DFT results

Q: What does r2SCAN give for La₆Mg₂FeCo (R3m)?
A: The unscreened plasma energy of free electrons is 3.22 eV, the least unscreened plasma energy over polarisations is 3.16 eV, the lowest plasmon is 10.23 eV, the plasmonic quality −ε1/ε2 at 633 nm is 0.12, the sunlight absorbed by an opaque piece is 38 % and the daylight through a 10 nm film is 29 %.

Task: estimate the r2SCAN result for La₂Ru₂Al (Immm).
Answer: unscreened plasma energy of free electrons 4.19 eV, least unscreened plasma energy over polarisations 3.24 eV, lowest plasmon 12.03 eV, sunlight absorbed by an opaque piece 43 %, daylight through a 10 nm film 20 % and width of hyperbolic range 0.00 eV

Q: What does r2SCAN give for Sr₂ScIr₄Sn₃ (P-4m2)?
A: The unscreened plasma energy of free electrons is 3.14 eV, the least unscreened plasma energy over polarisations is 2.51 eV, the lowest plasmon is 13.67 eV, the sunlight absorbed by an opaque piece is 48 %, the daylight through a 10 nm film is 32 % and the width of hyperbolic range is 0.00 eV.

Task: estimate the r2SCAN result for Ru₂Zn₂Ge (P4/mbm).
Answer: unscreened plasma energy of free electrons 2.81 eV, least unscreened plasma energy over polarisations 2.01 eV, lowest plasmon 15.11 eV, sunlight absorbed by an opaque piece 48 %, daylight through a 10 nm film 28 % and width of hyperbolic range 0.37 eV